First-principles data

[PBEsol on r²SCAN+rVV10 geometries] ferroelectric o-phase (Pca21) HfO2 (111) layer between two grounded Ru (0001) contacts, 6 cation planes thick, hcp Ru strained to fit the film, abrupt single-domain model, polarization counted from cubic fluorite, with 1/2 O removed and 1/2 F added for each outermost cation at its top interface (remark: not checked against measurements): polarisation-induced change in mean electron barrier Δφ_n (both interfaces, up state minus down state) = 0.03 eV, net energy change on reversing the polarization from down to up = -0.09 J/m²